crystal; symmetry; theory; K_0 [GPa]
intermetallic ScAgCuIn; #216; PET-OMat-S (machine-learned potential); 89